a T-phase (P42/nmc) HfO2 (101) film with 5 layers of metal ions and vacuum on both sides (indexed on a 3.6 × 3.6 × 5.2 Å cell, bare) was studied in r²SCAN+rVV10 (remark: not checked against measurements; it may have no barrier to the lower form; only metastable), where its mean cation–anion bond length in cation layer 1 (numbered from the surface, average of the two faces) equals 2.155 Å, its mean cation–anion bond length in cation layer 2 (numbered from the surface, average of the two faces) equals 2.150 Å and its mean cation–anion bond length in cation layer 3 (numbered from the surface, average of the two faces) equals 2.151 Å.

Within r²SCAN+rVV10, a free-standing (112) film of 8 cation layers cut from tetragonal (P42/nmc) Hf0.5Zr0.5O2 (indexed on a 3.6 × 3.6 × 5.2 Å cell, Hf and Zr in alternate planes, 1×2 cell, bare) (remark: not checked against measurements; the film left that phase as it relaxed, and what it became depends on the search) is found to have a mean cation–anion bond length in cation layer 1 (numbered from the surface, average of the two faces) of 2.068 Å, a mean cation–anion bond length in cation layer 2 (numbered from the surface, average of the two faces) of 2.131 Å, a mean cation–anion bond length in cation layer 3 (numbered from the surface, average of the two faces) of 2.134 Å and a mean cation–anion bond length in cation layer 4 (numbered from the surface, average of the two faces) of 2.138 Å.

a free-standing (011) film of 8 cation layers cut from polar orthorhombic (Pca21) ZrO2 (polar axis c, with 1 HF taken up on each face per 38 Å² cell) was studied in r²SCAN+rVV10 (remark: not checked against measurements; it may have no barrier to the lower form; only metastable), where its mean cation–anion bond length in cation layer 1 (numbered from the positively polarized face) equals 2.088 Å, its mean cation–anion bond length in cation layer 2 (numbered from the positively polarized face) equals 2.156 Å, its mean cation–anion bond length in cation layer 3 (numbered from the positively polarized face) equals 2.127 Å, its mean cation–anion bond length in cation layer 4 (numbered from the positively polarized face) equals 2.133 Å, its mean cation–anion bond length in cation layer 5 (numbered from the positively polarized face) equals 2.127 Å and its mean cation–anion bond length in cation layer 6 (numbered from the positively polarized face) equals 2.134 Å.